First-principles data

## Ta$_{3}$Nb$_{4}$CN$_{6}$ [P3m1]
LDA results
density of electronic states g(E) within roughly 0.4 eV on either side of the Fermi level: 0.271 states/eV per atom

## Ta$_{2}$WAlC$_{2}$ (tantalum tungsten aluminum carbide) [P3m1], neutral $\mathrm{Va_{Al}}$ defect (next to 6 Al, 3 Ta and 3 W), simulation box of 48 atoms
r2SCAN results
density of electronic states g(E) within roughly 0.4 eV on either side of the Fermi level: 0.314 states/eV per atom

## Ti$_{3}$NTe [Cmcm], neutral $\mathrm{Te_{Ti}}$ defect (site 1 of 2), simulation box of 30 atoms
HSEsol results
density of electronic states g(E) within roughly 0.4 eV on either side of the Fermi level: 0.472 states/eV per atom

## AlB2 [P6/mmm], Pt substituting for Al, 1 in 24
optB88-vdW results
density of electronic states g(E) within roughly 0.4 eV on either side of the Fermi level: 0.133 states/eV per atom

## Ta$_{2}$W$_{3}$C$_{5}$ (tantalum tungsten carbide) [P-6m2], $\mathrm{Nb_{Ta}}$ defect, dopant: Nb, 12.5%
r2SCAN results
density of electronic states g(E) within roughly 0.4 eV on either side of the Fermi level: 0.402 states/eV per atom

## V6Fe7 [R-3m]
PBEsol results
remark: doubtful
density of electronic states g(E) within roughly 0.4 eV on either side of the Fermi level: 1.348 states/eV per atom
electron spin polarization in an energy window around E$_{F}$: -3.22 %
G$_{VRH}$: 118.0 GPa
modulus of elasticity (Hill average): 304.3 GPa
elastic stiffness c11: 441.4 GPa
elastic stiffness c12: 174.2 GPa

## Pt$_{2}$Al$_{3}$ intermetallic [P-3m1], $\mathrm{Hf_{Al}}$ defect (6-fold site), sublattice concentration 1/18
r2SCAN results
density of electronic states g(E) within roughly 0.4 eV on either side of the Fermi level: 0.208 states/eV per atom

## RhIrAl$_{4}$ intermetallic [P4/mmm], $\mathrm{Ru_{Rh}}$ defect, sublattice concentration 1/4
r2SCAN results
density of electronic states g(E) within roughly 0.4 eV on either side of the Fermi level: 0.296 states/eV per atom